Crystal; Symmetry; Functional; Result
BaAlF6; R-3m; HSE06 hybrid DFT; largest sphere-integrated F moment magnitude 0.16 Bohr magnetons
Rb2NaTiBr6; C2/m; HSE06 hybrid DFT; largest sphere-integrated Ti moment magnitude 0.87 Bohr magnetons
Ca5Pb9MnSi9O33; P-6; HSE06 hybrid DFT; largest sphere-integrated Mn moment magnitude 4.33 Bohr magnetons
MgMnI4; C2/m; HSE06 hybrid DFT; largest sphere-integrated Mn moment magnitude 4.63 Bohr magnetons
Rb2LiMnBr5; Cmc21; HSE06 hybrid DFT; largest sphere-integrated Mn moment magnitude 4.53 Bohr magnetons
Sr3ScHf2O9; P-3m1; HSE06 hybrid DFT; largest sphere-integrated O moment magnitude 0.15 Bohr magnetons
RbFe2F6; Pnma; HSE06 hybrid DFT; "largest sphere-integrated Fe moment magnitude 4.10 Bohr magnetons; largest sphere-integrated F moment magnitude 0.12 Bohr magnetons"
K2NiMo2O8; Cmce; HSE06 hybrid DFT; largest sphere-integrated Ni moment magnitude 1.71 Bohr magnetons
Mn2SnF6; P-31m; HSE06 hybrid DFT; largest sphere-integrated Mn moment magnitude 4.28 Bohr magnetons
Ta7S12; C2/m; HSE06 hybrid DFT; largest sphere-integrated Ta moment magnitude 0.47 Bohr magnetons
K3NaHg2F9; P-3m1; HSE06 hybrid DFT; "largest sphere-integrated Hg moment magnitude 0.18 Bohr magnetons; largest sphere-integrated F moment magnitude 0.12 Bohr magnetons"
SrGeMoO5; C2/c; HSE06 hybrid DFT; largest sphere-integrated Mo moment magnitude 1.05 Bohr magnetons